Computed values

Q: What does r2SCAN+rVV10 give for a Br atom (no bond to the surface; accepting 3 H bonds from O) of reacted HBr (split into Br (with no bond to the surface) and H (on O)) on hydroxylated MgO(111) (13.1 bridging OH/nm²) (at a coverage of 1.09/nm²) (remark: other products may be lower)?
A: The shortest hydrogen-bond length from H to its acceptor (accepted from O) is 1.99 Å and the height above the adsorbate-free surface's top heavy atom is 2.8 Å.